DFT results

regular As-As bond with added NH near the interface of Al2O3 on As-terminated In0.5Ga0.5As(001), 1.2 Å beneath the top (001) surface of In0.5Ga0.5As, As-terminated, in contact with Al2O3, interface 1 by TASK (remark: one site in one model; shallow levels aren't counted; a lower structure may be missing; includes a wider rearrangement of the stack) => sole stable charge state within the In0.5Ga0.5As band gap 0.00 e